Simulation summary

HSE predicts that Ti on Ge's site in diamond-cubic Ge (space group Fd-3m) has a d_NN(Ti–Ge) at q = 0 of 2.46 angstrom and an off-center distance of the Ti dopant, charge state 0 of 0.87 angstrom.